## Ru(0001) (clean surface), surface Ru atom (bonded to 9 Ru, and to O of the adsorbate; level with the adsorbate-free surface's top heavy atom; one of 5 alike) beside reacted MeSO3H (split into CH3O2S (on Ru) and OH (on Ru)), surface coverage 0.99 nm⁻²
RPBE ΔSCF on r2SCAN+rVV10 geometries results
remark: its lab check passed, but had no case like this; other products may be lower
core-level Ru 3d5/2 binding energy (from the Fermi level, calibrated to one measured line): 279.80 eV
core-level Ru 3d5/2 binding-energy shift (relative to the substrate's own line): -0.20 eV

## clean (110) surface of RuAl, surface Ru atom (bonded to 6 Al and 4 Ru, and to N of the adsorbate; 0.1 Å above the adsorbate-free surface's top heavy atom) beside intact adsorbed NH3, surface coverage 1.00 nm⁻²
r2SCAN ΔSCF on r2SCAN+rVV10 geometries results
remark: its lab check passed, but had no case like this; its calibration, in a metal, may not carry over
core-level Ru 3d5/2 binding energy (from the Fermi level, calibrated to one measured line): 278.89 eV